NbTaYLaO₈ (No. 5) | hybrid DFT (HSE06) | crystallographic density D_x: 6.715 g cm⁻³ | mean NN distance: 1.963 angstrom | unit-cell parameter a: 7.115 angstrom | lattice parameter b: 11.23 angstrom | cell parameter along the c axis: 5.104 angstrom | conventional-cell β: 130.2 °
Al₂AuNb (No. 123), V_{Al}× center, 32-atom cell, from the pure elements | SevenNet-0 (machine-learned potential) | formation energy E_f: 1.9 eV
hexagonal tantalum disilicide, Li_{Si} center, 5.56% Li | hybrid DFT (HSE06) | density of electronic states g(E) within roughly 0.4 eV on either side of the Fermi level: 0.217 states/eV per atom
RuSrSi₃ (No. 107), As_{Si} center (4-fold site), 1 in 27 | PET-OMAD-S (machine-learned potential) | energy of substitution: 0.0 eV
Heusler GaMnCo₂(110) surface, 8.0 Å film | vdW-DF-cx | total magnetic moment per atom: 1.1 μB/atom
Hf₅Ge₃ (No. 193) | DFT (r2SCAN) | density of electronic states g(E) within roughly 0.4 eV on either side of the Fermi level: 0.458 states/eV per atom
Al₂NiTi (No. 156), Pt_{Ni} center, 1 in 9 | DFT (r2SCAN) | energy of substitution: -1.2 eV
V10Mo (C2/m) | DFT-PBEsol | Debye characteristic temperature from elastic data: 348.6 K
Cu2GeTeSe2 (Cmc21) | AM05 (remark: doubtful: it includes the strain energy of another functional's geometry) | alloy formation enthalpy from the Cmc21 parent compounds Cu₂GeSe₃ and Cu₂GeTe₃: 2.477 meV/atom
MgScAu2Si2 (P-6m2), (11-20) surface, 8.4 Å film | DFT (r2SCAN) | γ_surf: 1.4 J/m²
ordered Zr₀.₅Ti₀.₅Ge₂O₆ (No. 5), V_{O}× center (site 3 of 6), 36-atom cell, from the pure elements | DFT (r2SCAN) | formation energy E_f: 4.0 eV
In₂Sr₂O₅ (No. 12) | DFT-PBEsol | formation energy from the elements: -2.1 eV per atom
CuAgK₂Te₂ (No. 187), Hg_{Ag} center, 1 in 4 | DFT (r2SCAN) | unit-cell parameter a: 4.701 angstrom | cell parameter along the c axis: 9.745 angstrom | average bond length at the dopant site (3 nearest neighbors): 2.832 angstrom | per-atom volume change ΔV/V_0: 2.102 %
Sn₃Y₂La₃ (No. 193) | DFT (r2SCAN) | unit-cell parameter a: 9.312 angstrom | cell parameter along the c axis: 6.830 angstrom
potassium tribromide (No. 166), V_{Br}× center (4-fold site), 32-atom cell | vdW-DF-cx | total magnetic moment per cell: 1.005 μ_B | maximum local spin moment: 0.338 μ_B
Ni₂RhSc₃Si₃ (No. 38) | MS0 (remark: doubtful: it includes the strain energy of another functional's geometry) | formation energy from the elements: -0.8 eV per atom